DFT (PBEsol) run on otherwise H-covered Si(001)-2×1, band of the Si-Si stretch of SiH2 bonded to Cl and Si (mixed with the motion of the slab's own bonds; one mode per cell) at the reacting site after the step SiH2Cl2(g) → SiH2Cl* + Cl* (at the two atoms of one dimer (bare Si and bare Si)), 2.4 nm² cell (remark: the product may have lower forms) finished: mean bond distance of the stretching bonds = 2.337 Å
r2SCAN+rVV10 run on alpha-cristobalite SiO₂ (101) surface carrying 4.9 × 10¹⁴ single silanols/cm², band of the symmetric N-C stretch of CH3 bonded to N (mixed with the rock of CH3 bonded to N; 2 modes per cell) at the reacting site before the step O-Hf(C5H5)(NMe2)2* → O-HfH(C5H5)(NMe2)* + MeN=CH2 (earlier: HfCp(NMe2)3 binds at O-H and loses NMe2 as HNMe2), 1.6 nm² cell finished: mean bond distance of the stretching bonds = 1.458 Å, Cartesian harmonic force constant k coupling the two atoms along their bond = 19.3 eV/Å², relative contribution of the named vibration to the band = 52 %